Simulation summary

## monoclinic Sc₂Zr₃C₄ [C2/m, monoclinic], (001) face, 14.1 Å film
vdW-DF3-opt2 results
remark: doubtful: it includes the strain energy of another functional's geometry
surface formation energy: 1.59 J/m2

## monoclinic InAl₂Sb₃ [C2, monoclinic], (100) face, 6.7 Å film
MS-PBEl results
remark: doubtful: it includes the strain energy of another functional's geometry
surface formation energy: 0.52 J/m2